Au at the Σ19 (116)[1-10] symmetric tilt grain boundary in bcc Mo (one solute atom per 0.61 nm²) was studied in DFT (PBEsol) (remark: only its sign in r2SCAN was checked against measurements), where its ΔW_sep per solute atom (Rice-Wang), as-cleaved solute site, negative for embrittlement equals -0.67 eV. Within r2SCAN meta-GGA, grain-boundary Ni in fcc Cu (Σ7 twist, (111) plane) (Γ = 1/1.16 atoms/nm²) (remark: only its sign was checked against measurements) is found to have a ΔW_sep per solute atom (Rice-Wang), solute at the most stable site of either fracture surface, negative for embrittlement of 0.01 eV and a ΔW_sep (solute at its lowest-energy fracture-surface site) of 0.00 J/m^2. W at the coincidence interface of Rh(111) with two sheets of graphene (one solute atom per 0.81 nm², matched at 13:16 surface cells, rotated by 13.9°, graphene strained by -1.6% and -1.6%) was studied in RPBE+D4 (remark: the same calculation in r2SCAN missed its lab check; an idealized interface, with no sites tried inside the graphene; its dispersion energy is unsure; its electronic state is unsure), where its strengthening/embrittling energy per solute atom in the Rice-Wang model (solute on the cleaved graphene face, embrittling when negative) equals 9.45 eV. Within r2SCAN meta-GGA, Ni-site S at the NiSi2(111)–TiN(111) coincidence interface with Si and N terminations, respectively (1 solute per 0.88 nm², 7:12 surface unit cell match, twist angle 10.9°, TiN strain -2.8% and -2.8%) (remark: this method missed its lab check; an idealized interface, with no sites tried inside the TiN; the fracture surfaces are metastable; the conductor would break within itself first) is found to have a Rice-Wang change in work of separation per solute atom, solute on the NiSi2 fracture surface (negative if embrittling) of -2.73 eV and a change in work of separation per unit area, solute on the NiSi2 fracture surface of -0.50 J/m^2. Within RPBE, Ni-segregated Cu(111)/3C-SiC(-1-1-1) coincidence interface, C-terminated (1 solute per 0.72 nm², 13:9 surface unit cell match, twist angle 13.9°, SiC strain -1.4% and -1.4%) (remark: the same calculation in r2SCAN missed its lab check; an idealized interface, with no sites tried inside the SiC) is found to have a Rice-Wang embrittlement energy per solute atom, signed negative for embrittlers and positive for cohesion enhancers, solute ending up on the Cu fracture surface of 0.05 eV. Within r2SCAN meta-GGA, Al_Mo at the coincidence interface of tetragonal MoSi2(110) with 3C-SiC(111) terminated by Si (1 solute per 0.71 nm², 4:9 surface unit cell match, twist angle 0.1°, SiC strain -2% and -2.3%) (remark: this method missed its lab check; an idealized interface, with no sites tried inside the SiC) is found to have a Rice-Wang change in work of separation per solute atom, solute on the MoSi2 fracture surface (negative if embrittling) of -0.90 eV and a change in work of separation per unit area, solute on the MoSi2 fracture surface of -0.20 J/m^2. Zn substituting for Ir at the Σ3 (112)[1-10] symmetric tilt grain boundary in CsCl-type IrAl (one solute atom per 0.88 nm²) was studied in r2SCAN meta-GGA (remark: not checked against measurements), where its ΔW_sep per solute atom (Rice-Wang), solute at the most stable site of either fracture surface, negative for embrittlement equals -1.56 eV, its ΔW_sep (solute at its lowest-energy fracture-surface site) equals -0.28 J/m^2 and its FS segregation energy of the solute from a substitutional site in bulk IrAl, minimum-energy site on either fracture surface (negative = bound) equals -2.43 eV. Sn_Co at the Si-terminated CoSi2(111)/β-Si3N4(0001) coincidence interface (1 solute per 0.49 nm², 4:1 surface unit cell match, twist angle 0°, Si3N4 strain -1.2% and -1.2%) was studied in RPBE (remark: the same calculation in r2SCAN missed its lab check; an idealized interface, with no sites tried inside the Si3N4; depends on the coverage, as the cell is narrow; the fracture surfaces are metastable), where its Rice-Wang change in work of separation per solute atom, solute on the CoSi2 fracture surface (negative if embrittling) equals -1.37 eV. Within r2SCAN+rVV10, P substituting for Si at the coincidence interface of C54 TiSi2(001) with two sheets of graphene (one solute atom per 0.59 nm², matched at 1:4 surface cells, rotated by 0.1°, graphene strained by -2.8% and -3.4%, with a the shortest axis and c the longest) (remark: the same calculation in r2SCAN missed its lab check; an idealized interface, with no sites tried inside the graphene; the fracture surfaces are metastable) is found to have a Rice-Wang change in work of separation per solute atom, solute on the TiSi2 fracture surface (negative if embrittling) of 0.15 eV and a change in work of separation per unit area, solute on the TiSi2 fracture surface of 0.04 J/m^2. Within r2SCAN meta-GGA, the C54 TiSi2(001)/TaN(0001) (WC type, Ta-terminated) coincidence interface with P at a substitutional Si site (1 solute per 1.38 nm², 7:19 surface-cell coincidence, twist 4.2°, TaN strain -1.2% and -1.8%, axes set so that a < b < c) (remark: this method missed its lab check; an idealized interface, with no sites tried inside the TaN; the host has moments that may be an artifact; the conductor would break within itself first) is found to have a Rice-Wang change in work of separation per solute atom, solute on the TiSi2 fracture surface (negative if embrittling) of 0.13 eV and a change in work of separation per unit area, solute on the TiSi2 fracture surface of 0.02 J/m^2. Zr at the Cu(111)/Ti(0001) coincidence interface (one solute per 0.66 nm² of interface, lattice-matched at 4:3 surface cells with a 30° twist, mismatch strain of -0.6% and -0.6% taken up by Ti) was studied in r2SCAN meta-GGA (remark: this method missed its lab check; an idealized interface, with no sites tried inside the Ti; the conductor would break within itself first), where its Rice-Wang embrittlement energy per solute atom, signed negative for embrittlers and positive for cohesion enhancers, solute ending up on the Ti fracture surface equals 0.46 eV and its change in the Griffith work of interfacial separation due to the solute (solute on the Ti fracture surface) equals 0.11 J/m^2. substitutional Mg on the Co site at the coincidence-site interface of Si-terminated CoSi2(111) and Ta-terminated WC-structured TaN(0001) (1 solute per 0.86 nm², 7:12 surface unit cell match, twist angle 10.9°, TaN strain -2.2% and -2.2%) was studied in RPBE (remark: the same calculation in r2SCAN missed its lab check; an idealized interface, with no sites tried inside the TaN; the conductor would break within itself first), where its Rice-Wang change in work of separation per solute atom, solute on the TaN fracture surface (negative if embrittling) equals -0.85 eV. S replacing Si at the coincidence-site interface joining the (001) face of B20 CoSi to the (110) face of body-centred cubic Ta (one solute per 1.15 nm² of interface, lattice-matched at 6:15 surface cells with a 1° twist, mismatch strain of 2.7% and -3.2% taken up by Ta) was studied in RPBE (remark: the same calculation in r2SCAN missed its lab check; an idealized interface, with no sites tried inside the Ta; the interface was relaxed in a higher electronic state; the host has moments that may be an artifact; the conductor would break within itself first), where its Rice-Wang change in work of separation per solute atom, solute on the CoSi fracture surface (negative if embrittling) equals -0.69 eV. Within r2SCAN meta-GGA, In at the (20-21)[1-210] symmetric tilt grain boundary of hcp Ru (Γ = 1/0.72 atoms/nm²) (remark: only its sign was checked against measurements; the host has moments that may be an artifact) is found to have a ΔW_sep per solute atom (Rice-Wang), solute at the most stable site of either fracture surface, negative for embrittlement of -1.56 eV and a ΔW_sep (solute at its lowest-energy fracture-surface site) of -0.35 J/m^2. Within RPBE, Ta substituting for W at the (112)[1-10] symmetric tilt grain boundary in C11b WSi2 (one solute atom per 0.82 nm²) (remark: not checked against measurements) is found to have a ΔW_sep per solute atom (Rice-Wang), solute at the most stable site of either fracture surface, negative for embrittlement of 0.41 eV. Within r2SCAN meta-GGA, O solute at the Σ5(210)[001] STGB in fcc Au (Γ = 1/0.76 atoms/nm²) (remark: only its sign was checked against measurements) is found to have a ΔW_sep per solute atom (Rice-Wang), as-cleaved solute site, negative for embrittlement of -0.74 eV and a change in ideal work of separation per area, solute remaining where cleavage leaves it of -0.16 J/m^2. Mn at the Rh(111)/N-terminated wurtzite AlN(000-1) coincidence interface (1 solute per 0.75 nm², 4:3 surface unit cell match, twist angle 30°, AlN strain -0.1% and -0.1%) was studied in DFT (PBEsol) (remark: the same calculation in r2SCAN missed its lab check; an idealized interface, with no sites tried inside the AlN; includes a transfer of charge that parted faces wouldn't have), where its Rice-Wang change in work of separation per solute atom, solute on the AlN fracture surface (negative if embrittling) equals -1.39 eV. Within rev-vdW-DF2, H at the coherent interface of Cu(111) with two sheets of h-BN (one solute atom per 0.66 nm², matched at 1:1 surface cells, rotated by 0°, BN strained by 0.7% and 0.7%) (remark: the same calculation in r2SCAN missed its lab check; an idealized interface, with no sites tried inside the BN; includes a transfer of charge that parted faces wouldn't have) is found to have a Rice-Wang change in work of separation per solute atom, solute on the BN fracture surface (negative if embrittling) of 2.18 eV. Au at the Cu(111)/TaN(0001) coincidence interface with N-terminated WC-type TaN (1 solute per 0.66 nm², 4:3 surface unit cell match, twist angle 30°, TaN strain -0.6% and -0.6%) was studied in DFT (PBEsol) (remark: the same calculation in r2SCAN missed its lab check; an idealized interface, with no sites tried inside the TaN; the fracture surfaces are metastable), where its Rice-Wang change in work of separation per solute atom, solute on the TaN fracture surface (negative if embrittling) equals 0.33 eV. Ti substituting for Si at the coincidence interface of tetragonal MoSi2(110) with Ta-terminated WC-type TaN(0001) (one solute atom per 0.71 nm², matched at 4:9 surface cells, rotated by 0.1°, TaN strained by 2.8% and 2.5%) was studied in DFT (PBEsol) (remark: the same calculation in r2SCAN missed its lab check; an idealized interface, with no sites tried inside the TaN; the conductor would break within itself first), where its Rice-Wang change in work of separation per solute atom, solute on the MoSi2 fracture surface (negative if embrittling) equals -0.40 eV. Within DFT (PBEsol), S at the Cu(111)/W(110) coincidence interface (one solute per 1.11 nm² of interface, lattice-matched at 10:8 surface cells with a 5.3° twist, mismatch strain of -0.3% and -2.3% taken up by W) (remark: the same calculation in r2SCAN missed its lab check; an idealized interface, with no sites tried inside the W; the conductor would break within itself first) is found to have a Rice-Wang embrittlement energy per solute atom, signed negative for embrittlers and positive for cohesion enhancers, solute ending up on the Cu fracture surface of -1.39 eV. Within RPBE, B substituting for Si at the coincidence interface of tetragonal MoSi2(110) with bcc Ta(110) (one solute atom per 1.06 nm², matched at 3:7 surface cells, rotated by 24.7°, Ta strained by 1.4% and -3.1%) (remark: the same calculation in r2SCAN missed its lab check; an idealized interface, with no sites tried inside the Ta; the conductor would break within itself first) is found to have a Rice-Wang change in work of separation per solute atom, solute on the MoSi2 fracture surface (negative if embrittling) of -0.12 eV. Cu substituting for Al at the coincidence interface of RuAl(110) with N-terminated TiN(111) (one solute atom per 1.64 nm², matched at 13:21 surface cells, rotated by 11.3°, TiN strained by 1.7% and -1.2%) was studied in DFT (PBEsol) (remark: the same calculation in r2SCAN missed its lab check; an idealized interface, with no sites tried inside the TiN), where its Rice-Wang change in work of separation per solute atom, solute on the TiN fracture surface (negative if embrittling) equals 0.91 eV. interstitial F at the coincidence interface of B20 CoSi(001) with Ti(0001) (one solute atom per 1.15 nm², matched at 6:15 surface cells, rotated by 0°, Ti strained by 3.4% and -0.5%) was studied in DFT (PBEsol) (remark: the same calculation in r2SCAN missed its lab check; an idealized interface, with no sites tried inside the Ti; the partner has distorted; a lower, rearranged form isn't counted; the interface was relaxed in a higher electronic state; the conductor would break within itself first), where its Rice-Wang embrittlement energy per solute atom, signed negative for embrittlers and positive for cohesion enhancers, solute ending up on the Ti fracture surface equals -2.02 eV.